Computed values

| Crystal | Space group | Case | Method | Result |
|---|---|---|---|---|
| TiNbPb2O6 | No. 123 | - | DFT (PBE) | lowest optical phonon at the zone centre (negative if imaginary) -36.68 cm⁻¹ |
| NiCo11Mo2Ta2 | No. 38 | - | EAM (force field) | lowest optical phonon at the zone centre (negative if imaginary) 55.21 cm⁻¹ |
| ZnGaAlSe4 | I-4 | - | DFT (r2SCAN) | lowest optical phonon at the zone centre (negative if imaginary) 82.85 cm⁻¹; mean electronic relative permittivity 6.147; long-wavelength refractive index (mean over directions) 2.479; birefringence (extraordinary less ordinary index) 0.031 |
| RuTiPb2O6 | No. 87 | - | SevenNet-l3i5 (machine-learned potential) | lowest optical phonon at the zone centre (negative if imaginary) -28.71 cm⁻¹ |
| ordered Al0.2Sc0.8N | No. 87 | - | DFT (PBEsol) | lowest optical phonon at the zone centre (negative if imaginary) 111.2 cm⁻¹ |
| ordered YSc0.5In0.5N2 | No. 8 | ε_biax = +1% in the (001) plane | DFT (r2SCAN) | lowest optical phonon at the zone centre (negative if imaginary) 101.4 cm⁻¹; mean electronic relative permittivity 8.304; long-wavelength refractive index (mean over directions) 2.882 |
| YGaN2 | No. 160 | - | PET-OMat-S (machine-learned potential) | lowest optical phonon at the zone centre (negative if imaginary) 104.6 cm⁻¹ |
| ordered PdGe0.5Si0.5 | No. 26 | - | PET-OMAD-S (machine-learned potential) | lowest optical phonon at the zone centre (negative if imaginary) 91.62 cm⁻¹ |
| GaY2BN4 | Pm | - | PET-OMat-S (machine-learned potential) | lowest optical phonon at the zone centre (negative if imaginary) -414.1 cm⁻¹ |
| Al7Ni | No. 139 | ε_biax = +3.6% in the (001) plane | DFT (LDA) | lowest optical phonon at the zone centre (negative if imaginary) 35.87 cm⁻¹ |
| PtPbS4 | No. 164 | - | PBE+D3(BJ) | lowest optical phonon at the zone centre (negative if imaginary) 31.41 cm⁻¹ |
| LaBiAl2O6 | I-42m | - | SevenNet-0+D3(BJ) (machine-learned potential) | lowest optical phonon at the zone centre (negative if imaginary) -130.6 cm⁻¹ |
| AlZr4N3 | No. 194 | - | PET-MAD-S 1.6 (machine-learned potential) | lowest optical phonon at the zone centre (negative if imaginary) 49.60 cm⁻¹ |
| GaAsP2Se6 | No. 146 | - | r²SCAN+rVV10 | lowest optical phonon at the zone centre (negative if imaginary) 32.46 cm⁻¹ |
| TaNbN2 | P3m1 | - | PET-MAD-S 1.6 (machine-learned potential) | lowest optical phonon at the zone centre (negative if imaginary) 108.6 cm⁻¹ |
| ordered Sn1.5Ge1.5As4 | No. 146 | -2% [0001] uniaxial strain | DFT (PBE) | lowest optical phonon at the zone centre (negative if imaginary) 33.36 cm⁻¹ |
| CaMgAsI | Pmm2 | +2% biaxial strain in the (001) plane | DFT (PBEsol) | lowest optical phonon at the zone centre (negative if imaginary) 41.20 cm⁻¹ |
| SrBaOS | No. 123 | - | MACE-MPA-0+D3(BJ) (machine-learned potential) | lowest optical phonon at the zone centre (negative if imaginary) -162.4 cm⁻¹ |
| Ga2AsBi | No. 115 | - | DFT (PBE) | lowest optical phonon at the zone centre (negative if imaginary) 48.89 cm⁻¹ |
| ordered Sn0.5Si0.5O2 | No. 109 | - | MACE-MPA-0 (machine-learned potential) | lowest optical phonon at the zone centre (negative if imaginary) -69.06 cm⁻¹ |
| ordered W0.5Mo0.5S1.5Se0.5 | No. 156 | -4.5% strain along [0001], no Poisson relaxation | PBE+D3(BJ) | lowest optical phonon at the zone centre (negative if imaginary) 44.87 cm⁻¹ |
| RuZrN2 | No. 166 | (0001) in-plane biaxial strain of +2%, no out-of-plane cell relaxation | DFT (PBE) | lowest optical phonon at the zone centre (negative if imaginary) 90.34 cm⁻¹ |
| ordered PbSe0.5Te0.5 | No. 156 | - | PET-OMat-S (machine-learned potential) | lowest optical phonon at the zone centre (negative if imaginary) 29.59 cm⁻¹ |
| ZnCaO2 | No. 65 | - | MACE-MPA-0 (machine-learned potential) | lowest optical phonon at the zone centre (negative if imaginary) 66.98 cm⁻¹ |